Computed values

We ran GGA-PBEsol on a (001)-cut slab of calcium oxide (slab thickness of about 14 Å) and found that its ionization energy is 4.12 eV.